First-principles data

compound, space group, system, theory, remark, result
trigonal ordered MoS0.5SeTe0.5, P3m1, "biaxial ε∥ = +1%, (0001) plane", evGW@r²SCAN, -, calculated electronic band gap 0.87 eV
rhombohedral Al4B3As7, R3m, -, PET-OMAD-S (machine-learned potential), -, G_Hill 47.32 GPa; Hill-averaged Young's modulus 119.2 GPa; C11 139.9 GPa; C12 45.29 GPa; C13 46.96 GPa; C33 194.5 GPa
monoclinic CaSe2 (calcium selenide), C2/c, -, HSE06, -, theoretical density 4.204 g/cc; average distance from each atom to its closest neighbor 2.611 angstrom; lattice constant a 9.445 angstrom; b-axis length 4.545 angstrom; cell length c 8.465 angstrom; angle between the a and c axes of the conventional cell 120.6 degrees
1T-SiTe2, P-3m1, uniaxial [1-100] strain of -1.2%, r²SCAN+D4, -, calculated electronic band gap 0.00 eV
VMo5, Cmmm, -, HSE06, -, volume 15.0 Å3/atom
hexagonal ordered Mg0.5Zn0.5Se, P-6m2, -, r2SCAN, without LO-TO splitting, highest Γ-point phonon frequency 329 cm^-1
Sr2Rh4NiBi3, P-4m2, -, mBEEF, -, density of electronic states g(E) within roughly 0.2 eV on either side of the Fermi level 0.586 states/eV per atom; spin polarization near EF -23.41 %; highest spin magnetic moment among all atomic sites 1.034 μ_B
ZrSeTe, P1, -, vdW-DF-C09, -, calculated electronic band gap 0.00 eV
Zn4SSe2Te, Pmm2, -, PET-MAD-S 1.6 (machine-learned potential), -, lowest ω_opt(Γ) (< 0 if imaginary) 60.37 cm^-1
MgHfRh4Zn2, P4/mmm, P4/mmm order with 100% unlike pairs, r2SCAN, -, lattice constant a 4.343 angstrom; cell length c 6.148 angstrom; theoretical density 10.67 g/cc; average distance from each atom to its closest neighbor 2.654 angstrom
trigonal U2AsN2, P-3m1, -, r2SCAN, -, isotropic aggregate VS 2.694 km s⁻¹; Debye temperature from elastic constants 343.7 K
orthorhombic SiSe2, -, "(001) biaxial strain, ε∥ = +3%, ε⊥ = 0", r²SCAN+D3(BJ), -, lowest ω_opt(Γ) (< 0 if imaginary) 41.67 cm^-1